DFT results

(001) ScNbB3 surface [#63], 9.3 Å thin film / HSE06 / computed band gap 0.00 eV
rhombohedral polonium / PBEsol / computed band gap 0.00 eV; vs measured: band gap = 0 eV (β, simple rhombohedral, metallic, no gap)